At the GGA-PBE level, the (010) surface plane of In3PSb2 [Imm2] (6.7 Å slab) shows an ionization energy of 4.8 eV.
At the r²SCAN level, L12 AuCu3 [Pm-3m] shows a density of electronic states g(E) within roughly 0.4 eV on either side of the Fermi level of 0.278 states/eV per atom.